First-principles data

Calculations on a Ga atom (bonded to 4 O; 2.82 Å from the defect) at interstitial H (charge +1; as a hydroxyl; nearest metals Ga at 2.3 Å, Zn at 2.3 Å, Zn at 2.7 Å, Ga at 2.8 Å and In at 3.0 Å) in amorphous InGaZnO$_4$ with a low mass density of 5.53 g cm⁻³ with r²SCAN (remark: such values missed their lab check; a learned potential made the glass) yield a quadrupole coupling C_Q of ⁷¹Ga of 15.4 MHz and a field-gradient asymmetry η of 0.41.
Calculations on the reaction Ge-O + HCl → Ge-Cl + H-O of one molecule with one Ge-O bond in amorphous GeO2 (at one 1.74 Å bond picked as typical, with the attacked Ge bonded to 4 O, and the leaving O to 2 Ge at an angle of 127° to the bond) with PBE0-D3(BJ) on r²SCAN+rVV10 geometries (remark: not checked against measurements; a learned potential made the glass) yield an energy of the molecule beside the bond before it reacts (relative to the free gas and the empty glass) of -0.40 eV.
Calculations on Fe migration by the vacancy mechanism in Ti5Si3 (space group P63/mcm) (on Ti's site, paired with a vacancy of Ti) with r²SCAN yield a magnetic moment of Fe (at the transition state) of 2.24 μB, a relaxation volume (at the transition state) of -4.6 Å³, a shortest Fe-Ti distance (at the transition state) of 2.52 Å and a shortest Fe-Si distance (at the transition state) of 2.54 Å.
With harmonic transition-state theory on r²SCAN+rVV10//rev-vdW-DF2, we obtain for the reaction N2O* → N2* + O* on Mo(110) precovered with 2.3 acac per nm² (1.75 nm² cell, acac: acetylacetonate) (remark: the same calculation in rev-vdW-DF2 missed its lab check on clean surfaces' barriers; the layer rearranges into a higher form than its reference, and a lower one may exist; the layer has a lower arrangement that the search missed) a log10 of the backward rate constant in s⁻¹ (300 °C, per site at unit coverages) of -17.0.
With HSE06, we obtain for an N atom (bonded to 4 Ga at 1.90 to 2.00 Å; 2.3 Å from the defect's centre; 6.2 Å into the GaN from the interface at the N face (000-1) of GaN) at interstitial H (charge -1; 4.9 Å into the GaN from the interface at the N face (000-1) of GaN) in a stack of Al$_2$SiO$_5$/GaN(0001) (remark: one small model of the interface) an intrinsic-atomic-orbital (IAO) charge of N (ground state) of -0.85 e.
Calculations on a Zn atom (bonded to 4 O; 3.70 Å from the defect) (the higher in coupling of 2 such) at an O vacancy with one H 2.3 Å away (charge -1; as H on metal; the missing O was bonded to 1 In and 4 Zn; the metals nearest to the vacant site are Zn at 1.5 Å, Zn at 1.7 Å, Zn at 2.0 Å, Zn at 2.4 Å and In at 2.4 Å) in amorphous In-Zn oxide (In:Zn = 1:5) with HSE06 on r²SCAN geometries (remark: such values missed their lab check; a learned potential made the glass; it may ionize in a larger cell; metals trap two of the electrons, and in HSE06 such forms are almost never as stable as charge +1) yield a quadrupole coupling C_Q of ⁶⁷Zn of 23.6 MHz.
With r²SCAN, we obtain for an O atom (bonded to 3 In and 1 Zn; 3.27 Å from the defect) at an O vacancy holding two H (charge +2; as one H on metal and a hydroxyl; the missing O was bonded to 2 Ga and 1 Zn; nearest metals Ga at 1.8 Å, Zn at 1.9 Å, Ga at 2.8 Å, Ga at 3.2 Å and In at 3.5 Å) in amorphous 10:1:1 indium-gallium-zinc oxide (remark: such values missed their lab check; a learned potential made the glass) a quadrupole coupling C_Q of ¹⁷O of 1.72 MHz and a field-gradient asymmetry η of 0.69.
Calculations on the etch step (*Si)2(*SiBr)SiBr + H2O(g) + H2O(g) → (*Si)2(*SiBr)Si(OH) + HBr(g) + H2O(g) (H2O replacing Br, with a second H2O as the proton's relay) on Br-terminated Si(100)-(2×1) (one Br per dimer atom) (cell area 1.18 nm²) with r²SCAN+rVV10 (remark: its k-points omit Γ, so the gap may be too wide) yield a theoretical gap of the thin slab with its surface states (before the step) of 1.48 eV and a theoretical gap of the thin slab with its surface states (after the step, with any gaseous product gone) of 1.48 eV.